Computed values

compound; case; functional; remark; binding energy of occupied level 16 (counted from the highest, with levels of like energy grouped) [eV]; binding energy of occupied level 17 (counted from the highest, with levels of like energy grouped) [eV]; binding energy of occupied level 18 (counted from the highest, with levels of like energy grouped) [eV]; binding energy of occupied level 19 (counted from the highest, with levels of like energy grouped) [eV]; binding energy of occupied level 20 (counted from the highest, with levels of like energy grouped) [eV]; binding energy of occupied level 21 (counted from the highest, with levels of like energy grouped) [eV]
gaseous Se(NH2)(NEt2); name: amido(diethylamido)selenium; G0W0@ωB97X-D3(BJ)//ωB97X-D3(BJ); not checked against measurements; 20.3; 21.6; 23.2; 24.5; 27.0; 28.2